Task: estimate the RPBE//rev-vdW-DF2 result for the surface reaction Ir(CH2CHCH2)2(CH2CHCH)_ads → Ir(CH2CHCH2)2_ads + CH2CHCH_ads at the Al/Ir-terminated (110) surface of IrAl (remark: this method puts whole depositions too far uphill; a bond is so stretched that an adsorbate may be little more than its pieces).
Answer: ΔE_rxn (species adsorbed separately) -0.15 eV

Q: What does rev-vdW-DF2 give for the reaction EtCpH* → (EtCp)* + H* on Al-terminated RuAl(100) (EtCpH: 1-ethylcyclopentadiene) (remark: not checked against measurements)?
A: The ΔE_rxn (species adsorbed separately) is -0.05 eV.